First-principles data

θ-Al2O3, Ca–vacancy defect pair (Ca_Al–V_Al), lowest-energy structure on the migration pathway by DFT (PBEsol) (remark: depends on the cell's size; a rival form or path lies close; not checked against measurements) => algebraically smallest eigenvalue of P_ij, the elastic dipole tensor, in the -4 charge state with E_F at the valence-band edge (positive if the crystal expands) -3.2 eV, middle of the three eigenvalues of the elastic dipole P, charge state q = -4, Fermi level pinned at the VBM, P > 0 for expansion 16.2 eV, P_1 in the -4 charge state for E_F = E_v (elastic dipole principal values ordered P_1 ≥ P_2 ≥ P_3, positive for dilatation of the crystal) 32.4 eV
zinc-blende GaAs (F-43m, #216), Se–vacancy defect pair (Se_As–V_As), lowest-energy structure on the migration pathway by DFT (r2SCAN) (remark: the pair may not be bound; a rival form or path lies close; this method missed its lab check) => algebraically smallest eigenvalue of P_ij, the elastic dipole tensor, in the +2 charge state with E_F at the valence-band edge (positive if the crystal expands) -7.1 eV, middle of the three eigenvalues of the elastic dipole P, charge state q = +2, Fermi level pinned at the VBM, P > 0 for expansion 1.7 eV, P_1 in the +2 charge state for E_F = E_v (elastic dipole principal values ordered P_1 ≥ P_2 ≥ P_3, positive for dilatation of the crystal) 3.5 eV
quartz (SiO2) (P3221, #154), oxygen–silicon divacancy (V_O–V_Si), most favourable atomic arrangement for each defect charge by HSEsol (remark: depends on the cell's size; not checked against measurements) => lowest eigenvalue of the elastic dipole tensor in charge state 0 (positive for lattice expansion) -31.4 eV, P_2 (q = 0), elastic dipole tensor eigenvalue with P_1 ≤ P_2 ≤ P_3 (positive for expansion) -7.4 eV, elastic dipole tensor, max. principal value (q = 0, > 0 for expansion) 14.1 eV
A-La2O3, Al–Zr defect pair (Al_La–Zr_La), most favourable atomic arrangement for each defect charge by DD-r2SCAN (remark: not checked against measurements) => algebraically smallest eigenvalue of P_ij, the elastic dipole tensor, in the -1 charge state with E_F at the valence-band edge (positive if the crystal expands) -15.6 eV, middle of the three eigenvalues of the elastic dipole P, charge state q = -1, Fermi level pinned at the VBM, P > 0 for expansion -8.9 eV, P_1 in the -1 charge state for E_F = E_v (elastic dipole principal values ordered P_1 ≥ P_2 ≥ P_3, positive for dilatation of the crystal) -1.7 eV
Ca1 F2 (Fm-3m, #225), Ga–vacancy defect pair (Ga_Ca–V_Ca), lowest-energy structure on the migration pathway by DFT (PBEsol) (remark: a rival form or path lies close; not checked against measurements) => algebraically smallest eigenvalue of P_ij, the elastic dipole tensor, in the -1 charge state with E_F at the valence-band edge (positive if the crystal expands) 3.6 eV, middle of the three eigenvalues of the elastic dipole P, charge state q = -1, Fermi level pinned at the VBM, P > 0 for expansion 4.5 eV, P_1 in the -1 charge state for E_F = E_v (elastic dipole principal values ordered P_1 ≥ P_2 ≥ P_3, positive for dilatation of the crystal) 6.8 eV
monoclinic ZrO2 (P21/c, #14), Ta–Y defect pair (Ta_Zr–Y_Zr), most favourable atomic arrangement for each defect charge by DFT (r2SCAN) (remark: not checked against measurements) => lowest eigenvalue of the elastic dipole tensor in charge state 0 (positive for lattice expansion) 0.2 eV, P_2 (q = 0), elastic dipole tensor eigenvalue with P_1 ≤ P_2 ≤ P_3 (positive for expansion) 2.3 eV, elastic dipole tensor, max. principal value (q = 0, > 0 for expansion) 5.1 eV
monoclinic HfO2, Lu–Nb defect pair (Lu_Hf–Nb_Hf), most favourable atomic arrangement for each defect charge by DFT (r2SCAN) (remark: not checked against measurements) => lowest eigenvalue of the elastic dipole tensor in charge state 0 (positive for lattice expansion) -0.1 eV, P_2 (q = 0), elastic dipole tensor eigenvalue with P_1 ≤ P_2 ≤ P_3 (positive for expansion) 1.6 eV, elastic dipole tensor, max. principal value (q = 0, > 0 for expansion) 3.8 eV
rhombohedral perovskite LaAlO3, Sb incorporated on the Al sublattice (Sb_Al), most favourable atomic arrangement for each defect charge by DD-r2SCAN (remark: rough, as the host's stress is far from linear; not checked against measurements) => algebraically smallest eigenvalue of P_ij, the elastic dipole tensor, in the +2 charge state with E_F at the valence-band edge (positive if the crystal expands) 14.1 eV, middle of the three eigenvalues of the elastic dipole P, charge state q = +2, Fermi level pinned at the VBM, P > 0 for expansion 15.3 eV, P_1 in the +2 charge state for E_F = E_v (elastic dipole principal values ordered P_1 ≥ P_2 ≥ P_3, positive for dilatation of the crystal) 15.3 eV
CuAu-I ordered In0.5Ga0.5As (P-4m2, #115), Ag incorporated on the Ga sublattice (Ag_Ga), ordered alloy, lowest-energy configuration for each charge state by DFT (r2SCAN) (remark: the spin is unsure; not checked against measurements) => lowest eigenvalue of the elastic dipole tensor in charge state 0 (positive for lattice expansion) -3.7 eV, P_2 (q = 0), elastic dipole tensor eigenvalue with P_1 ≤ P_2 ≤ P_3 (positive for expansion) 4.5 eV, elastic dipole tensor, max. principal value (q = 0, > 0 for expansion) 4.5 eV
sphalerite ZnTe, zinc divacancy (V_Zn–V_Zn), most favourable atomic arrangement for each defect charge by DD-r2SCAN (remark: not checked against measurements) => algebraically smallest eigenvalue of P_ij, the elastic dipole tensor, in the -2 charge state with E_F at the valence-band edge (positive if the crystal expands) -11.3 eV, middle of the three eigenvalues of the elastic dipole P, charge state q = -2, Fermi level pinned at the VBM, P > 0 for expansion -4.0 eV, P_1 in the -2 charge state for E_F = E_v (elastic dipole principal values ordered P_1 ≥ P_2 ≥ P_3, positive for dilatation of the crystal) -3.1 eV
diamond (C), S–vacancy pair (S_C–V_C), most favourable atomic arrangement for each defect charge by hybrid DFT (HSE06) => algebraically smallest eigenvalue of P_ij, the elastic dipole tensor, in the -2 charge state with E_F at the valence-band edge (positive if the crystal expands) -4.0 eV, middle of the three eigenvalues of the elastic dipole P, charge state q = -2, Fermi level pinned at the VBM, P > 0 for expansion 21.2 eV, P_1 in the -2 charge state for E_F = E_v (elastic dipole principal values ordered P_1 ≥ P_2 ≥ P_3, positive for dilatation of the crystal) 21.2 eV
monoclinic Ga2O3, Li–S defect pair (Li_Ga–S_O), most favourable atomic arrangement for each defect charge by DD-r2SCAN (remark: not checked against measurements) => algebraically smallest eigenvalue of P_ij, the elastic dipole tensor, in the +2 charge state with E_F at the valence-band edge (positive if the crystal expands) 6.0 eV, middle of the three eigenvalues of the elastic dipole P, charge state q = +2, Fermi level pinned at the VBM, P > 0 for expansion 14.1 eV, P_1 in the +2 charge state for E_F = E_v (elastic dipole principal values ordered P_1 ≥ P_2 ≥ P_3, positive for dilatation of the crystal) 30.4 eV
bixbyite In2O3 (Ia-3), Mo on In's site next to N on O's site, in its lowest form at each charge by DFT (r2SCAN) (remark: the supercell may bias an open shell's anisotropy; not checked against measurements) => algebraically smallest eigenvalue of P_ij, the elastic dipole tensor, in the +1 charge state with E_F at the valence-band edge (positive if the crystal expands) -4.8 eV, middle of the three eigenvalues of the elastic dipole P, charge state q = +1, Fermi level pinned at the VBM, P > 0 for expansion -3.7 eV, P_1 in the +1 charge state for E_F = E_v (elastic dipole principal values ordered P_1 ≥ P_2 ≥ P_3, positive for dilatation of the crystal) -2.3 eV
α-quartz GeO2, Hf–N defect pair (Hf_Ge–N_O), most favourable atomic arrangement for each defect charge by DFT (r2SCAN) (remark: the pair may not be bound; not checked against measurements) => algebraically smallest eigenvalue of P_ij, the elastic dipole tensor, in the -1 charge state with E_F at the valence-band edge (positive if the crystal expands) 1.6 eV, middle of the three eigenvalues of the elastic dipole P, charge state q = -1, Fermi level pinned at the VBM, P > 0 for expansion 3.9 eV, P_1 in the -1 charge state for E_F = E_v (elastic dipole principal values ordered P_1 ≥ P_2 ≥ P_3, positive for dilatation of the crystal) 7.9 eV
ZB InP, P–Si defect pair (P_In–Si_In), most favourable atomic arrangement for each defect charge by DFT (r2SCAN) => algebraically smallest eigenvalue of P_ij, the elastic dipole tensor, in the +1 charge state with E_F at the valence-band edge (positive if the crystal expands) -17.3 eV, middle of the three eigenvalues of the elastic dipole P, charge state q = +1, Fermi level pinned at the VBM, P > 0 for expansion -16.1 eV, P_1 in the +1 charge state for E_F = E_v (elastic dipole principal values ordered P_1 ≥ P_2 ≥ P_3, positive for dilatation of the crystal) 1.5 eV
4H-SiC (P63mc, #186), C–N defect pair (C_Si–N_C), most favourable atomic arrangement for each defect charge by DD-r2SCAN (remark: not checked against measurements) => lowest eigenvalue of the elastic dipole tensor in charge state 0 (positive for lattice expansion) -19.4 eV, P_2 (q = 0), elastic dipole tensor eigenvalue with P_1 ≤ P_2 ≤ P_3 (positive for expansion) -17.4 eV, elastic dipole tensor, max. principal value (q = 0, > 0 for expansion) 4.6 eV
wurtzite GaN, Sn–vacancy defect pair (Sn_Ga–V_Ga), most favourable atomic arrangement for each defect charge by DFT (r2SCAN) (remark: not checked against measurements) => algebraically smallest eigenvalue of P_ij, the elastic dipole tensor, in the -1 charge state with E_F at the valence-band edge (positive if the crystal expands) 7.3 eV, middle of the three eigenvalues of the elastic dipole P, charge state q = -1, Fermi level pinned at the VBM, P > 0 for expansion 9.1 eV, P_1 in the -1 charge state for E_F = E_v (elastic dipole principal values ordered P_1 ≥ P_2 ≥ P_3, positive for dilatation of the crystal) 11.8 eV
3C-GaP, Mg–vacancy defect pair (Mg_Ga–V_P), most favourable atomic arrangement for each defect charge by DFT (r2SCAN) (remark: not checked against measurements) => lowest eigenvalue of the elastic dipole tensor in charge state 0 (positive for lattice expansion) -4.9 eV, P_2 (q = 0), elastic dipole tensor eigenvalue with P_1 ≤ P_2 ≤ P_3 (positive for expansion) -3.4 eV, elastic dipole tensor, max. principal value (q = 0, > 0 for expansion) -3.4 eV
cubic ZnSe, zinc divacancy (V_Zn–V_Zn), most favourable atomic arrangement for each defect charge by hybrid DFT (HSE06) (remark: the pair may not be bound; not checked against measurements) => algebraically smallest eigenvalue of P_ij, the elastic dipole tensor, in the -3 charge state with E_F at the valence-band edge (positive if the crystal expands) -9.1 eV, middle of the three eigenvalues of the elastic dipole P, charge state q = -3, Fermi level pinned at the VBM, P > 0 for expansion -6.5 eV, P_1 in the -3 charge state for E_F = E_v (elastic dipole principal values ordered P_1 ≥ P_2 ≥ P_3, positive for dilatation of the crystal) -5.5 eV
zinc-blende ZnS (F-43m), Ag on Zn's site next to a vacancy of Zn, in its lowest form at each charge by DFT (r2SCAN) (remark: the pair may not be bound; not checked against measurements) => algebraically smallest eigenvalue of P_ij, the elastic dipole tensor, in the -3 charge state with E_F at the valence-band edge (positive if the crystal expands) -0.6 eV, middle of the three eigenvalues of the elastic dipole P, charge state q = -3, Fermi level pinned at the VBM, P > 0 for expansion -0.4 eV, P_1 in the -3 charge state for E_F = E_v (elastic dipole principal values ordered P_1 ≥ P_2 ≥ P_3, positive for dilatation of the crystal) 0.3 eV
zinc-blende BN, Mg–Si defect pair (Mg_B–Si_B), most favourable atomic arrangement for each defect charge by DFT (r2SCAN) (remark: not checked against measurements) => algebraically smallest eigenvalue of P_ij, the elastic dipole tensor, in the +1 charge state with E_F at the valence-band edge (positive if the crystal expands) 37.6 eV, middle of the three eigenvalues of the elastic dipole P, charge state q = +1, Fermi level pinned at the VBM, P > 0 for expansion 41.7 eV, P_1 in the +1 charge state for E_F = E_v (elastic dipole principal values ordered P_1 ≥ P_2 ≥ P_3, positive for dilatation of the crystal) 43.0 eV
diamond cubic Si (Fd-3m, #227), Au–S defect pair (Au_Si–S_Si), most favourable atomic arrangement for each defect charge by hybrid DFT (HSE06) (remark: the spin is unsure) => algebraically smallest eigenvalue of P_ij, the elastic dipole tensor, in the +1 charge state with E_F at the valence-band edge (positive if the crystal expands) -0.8 eV, middle of the three eigenvalues of the elastic dipole P, charge state q = +1, Fermi level pinned at the VBM, P > 0 for expansion -0.8 eV, P_1 in the +1 charge state for E_F = E_v (elastic dipole principal values ordered P_1 ≥ P_2 ≥ P_3, positive for dilatation of the crystal) 7.6 eV
HfSiO4 (I41/amd), interstitial Zr, in the lowest form on its migration path by DFT (PBEsol) (remark: not checked against measurements) => algebraically smallest eigenvalue of P_ij, the elastic dipole tensor, in the +2 charge state with E_F at the valence-band edge (positive if the crystal expands) 7.1 eV, middle of the three eigenvalues of the elastic dipole P, charge state q = +2, Fermi level pinned at the VBM, P > 0 for expansion 20.6 eV, P_1 in the +2 charge state for E_F = E_v (elastic dipole principal values ordered P_1 ≥ P_2 ≥ P_3, positive for dilatation of the crystal) 30.1 eV
wurtzite ZnO, S–Zn defect pair (S_O–Zn_i), most favourable atomic arrangement for each defect charge by hybrid DFT (HSE06) (remark: not checked against measurements) => algebraically smallest eigenvalue of P_ij, the elastic dipole tensor, in the +2 charge state with E_F at the valence-band edge (positive if the crystal expands) 22.6 eV, middle of the three eigenvalues of the elastic dipole P, charge state q = +2, Fermi level pinned at the VBM, P > 0 for expansion 24.9 eV, P_1 in the +2 charge state for E_F = E_v (elastic dipole principal values ordered P_1 ≥ P_2 ≥ P_3, positive for dilatation of the crystal) 25.4 eV
tetragonal rutile SnO2, Hg incorporated on the Sn sublattice (Hg_Sn), most favourable atomic arrangement for each defect charge by DD-r2SCAN (remark: the supercell may bias an open shell's anisotropy; not checked against measurements) => algebraically smallest eigenvalue of P_ij, the elastic dipole tensor, in the +1 charge state with E_F at the valence-band edge (positive if the crystal expands) -4.6 eV, middle of the three eigenvalues of the elastic dipole P, charge state q = +1, Fermi level pinned at the VBM, P > 0 for expansion 2.1 eV, P_1 in the +1 charge state for E_F = E_v (elastic dipole principal values ordered P_1 ≥ P_2 ≥ P_3, positive for dilatation of the crystal) 9.1 eV
N2 O1 Si2 (Cmc21, #36), Al–vacancy defect pair (Al_Si–V_N), most favourable atomic arrangement for each defect charge by hybrid DFT (HSE06) (remark: the supercell may bias an open shell's anisotropy; not checked against measurements) => algebraically smallest eigenvalue of P_ij, the elastic dipole tensor, in the -1 charge state with E_F at the valence-band edge (positive if the crystal expands) -5.2 eV, middle of the three eigenvalues of the elastic dipole P, charge state q = -1, Fermi level pinned at the VBM, P > 0 for expansion 7.0 eV, P_1 in the -1 charge state for E_F = E_v (elastic dipole principal values ordered P_1 ≥ P_2 ≥ P_3, positive for dilatation of the crystal) 14.4 eV